Computed values

When the gas-phase dissociative ionization e⁻ + Zr(tBu)Cl3 → Zr(tBu)Cl2⁺ + Cl + 2 e⁻ is calculated with PBE0-D3(BJ)//ωB97X-D3(BJ) (remark: not checked against measurements), the thermodynamic energy threshold E_thr at 0 K is 11.55 eV. We ran r²SCAN+rVV10 on Pd on Mo's site in free-standing monolayer 2H-MoTe2 (remark: a lower bound, as the guest's own compounds aren't counted; not checked against measurements) and found that its formation energy in charge state 0, Mo-rich conditions, with Pd in equilibrium with fcc Pd is 2.09 eV and its formation energy in charge state 0, Te-rich conditions, with Pd in equilibrium with fcc Pd is 1.43 eV. When AlBrCl3(ads) → AlCl3(ads) + Br(ads) on Al-terminated γ-TiAl(110) is calculated with optB88-vdW//rev-vdW-DF2 (remark: this method puts whole depositions too far uphill), the reaction energy with each species adsorbed separately is -0.35 eV. When the etch step (*N)2(*NH)Si(NH2) + HF(g) → (*N)2(*NH)SiF + NH3(g) (HF replacing NH2, with a neighbouring group of the surface as the proton's relay) on β-Si3N4(0001) with 6.0 NH2 and 6.0 NH per nm² (1.50 nm² cell) is calculated with ωB97M-V//r²SCAN+rVV10 (remark: not checked against measurements), the energy of adsorption before the reaction step (negative if bound) is -0.68 eV, the reaction energy ΔE = E(separated products) − E(separated reactants) is -0.97 eV, the reaction energy before product desorption, relative to the separated reactants is -1.36 eV and the desorption energy (E_des) of the gas-phase product is 0.39 eV. When gas-phase fragmentation of the CrOF4⁻ anion to O⁻ and neutral CrF4 is calculated with ωB97M-V//ωB97X-D3(BJ) (remark: not checked against measurements; far from the other functionals; the double hybrid and the other functionals disagree), the dissociation energy D_0 is 5.35 eV. We ran harmonic transition-state theory on RPBE//rev-vdW-DF2 on H atom transfer from adsorbed CHCHCH to the Si-terminated C54-TiSi2(111) surface, leaving CHCHC* and found that its log₁₀ of the forward rate constant kf (s⁻¹) at 200 °C is -2.0, its log₁₀ of the forward rate constant kf (s⁻¹) at 300 °C is 0.7, its log₁₀ of the forward rate constant kf (s⁻¹) at 400 °C is 2.6 and its log₁₀(k_−1/s⁻¹), reverse step, per site with θ = 1 for each reacting adsorbate, T = 300 °C is 4.4. When MoCl5 adsorbed on a full inhibitor layer of trimethoxy(propyl)silane (bound by Si(nPr)(OMe)3 + H* → SiC5H13O2* + CH4O; 2.3 per nm²) on hydroxylated ZrO2(-111) in the monoclinic phase, with 4.5 bridging OH/nm² (in-plane cell area 1.33 nm², pressure of the gas 10 Pa) is calculated with transition-state theory on r²SCAN+rVV10 (remark: not checked against measurements; with estimated vibrations), the log10 of the equilibrium site occupancy (fraction of sites) by the intact molecule at 400 °C, neglecting reactions is -9.9. We ran r²SCAN+rVV10 on the etch step (*O)SiF3 + HF(g) + HF(g) → *OH + HF(g) + SiF4(g) (HF breaking the last Si-O back bond, with a second HF as the proton's relay; once the site has reacted with 2 HF) on α-cristobalite SiO2(101) with 4.9 F per nm² (1.63 nm² cell) and found that its Si-F distance at the transition state (a bond that the reaction forms) is 1.84 Å, its F-H distance at the transition state (a bond that the reaction forms) is 1.13 Å, its O-H distance at the transition state (a bond that the reaction forms) is 1.20 Å, its F-H distance at the transition state (a bond that the reaction breaks, shorter of two) is 1.16 Å, its F-H distance at the transition state (a bond that the reaction breaks, longer of two) is 1.17 Å and its scissile Si–O bond length in the transition structure is 1.75 angstrom.